Calculated properties

formula & symmetry & system & method & remark & result \\
\hline
rhombohedral Na2N2F & R-3m & - & r2SCAN+rVV10 & - & enthalpy of formation -1.29 eV atom⁻¹ \\
chalcopyrite copper aluminum diselenide & - & - & AMSET without the carriers' screening of phonons (r2SCAN's bands fitted to HSE06's, with spin-orbit coupling) & - & relative contribution of polar optical phonons to electron scattering in the pure crystal at 600 K 94 %; ratio of the maximum n-type power factor along the best axis to the worst-axis power factor at the same carrier concentration (AMSET, 600 K) 1.0; maximum n-type power factor along the best axis at 600 K (AMSET) 6.8 μW/(cm K²); electrical conductivity at an electron concentration of 10¹⁹ cm⁻³ and 600 K (AMSET) 219 S/cm; AMSET carrier mobility at an n-type doping level of 10¹⁹ cm⁻³ and T = 600 K 137 cm²/(V s) \\
monoclinic HfV2O6 & C2/m & - & Slack's formula on r2SCAN+U's elastic constants & - & κL (Slack, 300 K) 4.3 W m⁻¹ K⁻¹ \\
trigonal Ca4Bi2O9 & P-3c1 & - & r2SCANh & - & atomic volume 14.3 Å³ per atom \\
monoclinic TlY5Te5 & Cm & temperature: 300 & Boltzmann equation in r2SCAN & without scattering by electrons; metallic, and in good metals electrons carry most of the heat; the lattice part leaves out scattering by electrons, so may be too high & orientation-averaged phonon thermal conductivity at 300 K from r²SCAN Boltzmann transport calculations 3.49 W m⁻¹ K⁻¹; κ_lat along the lowest-conductivity axis (T = 300 K, BTE, r²SCAN) 2.38 W m⁻¹ K⁻¹; r2SCAN Boltzmann-transport lattice thermal conductivity anisotropy (highest/lowest direction) at 300 K 1.82 \\
triclinic ordered GeSe0.875S0.125 & P-1 & - & r2SCAN+rVV10 & - & min. optical phonon freq. (Γ point) 35 cm-1; highest Γ-point phonon frequency including LO–TO splitting 291 cm-1; mean polar phonon frequency 160 cm-1 \\
cubic V2SiO4 & Fd-3m & - & Boltzmann equation in r2SCAN+U & - & κC/(κP + κC) at T = 300 K (r2SCAN+U phonon BTE) 1.46 %; mean relative phonon linewidth at 300 K (r2SCAN+U) 0.6 % \\
cubic ordered ZnSe0.25S0.75 & P-43m & - & Boltzmann equation in r2SCAN+rVV10 & - & ratio of coherence conductivity κc to total lattice thermal conductivity κL at 300 K (BTE with the r2SCAN functional) 1.09 %; r2SCAN Boltzmann-transport lattice thermal conductivity anisotropy (highest/lowest direction) at 300 K 1.00; κ_lat along the lowest-conductivity axis (T = 300 K, BTE, r²SCAN) 21.72 W m⁻¹ K⁻¹; r2SCAN Boltzmann-equation mean phonon linewidth relative to frequency at 300 K 1.37 %; r²SCAN+rVV10 κl,avg at T = 300 K 21.7 W m⁻¹ K⁻¹ \\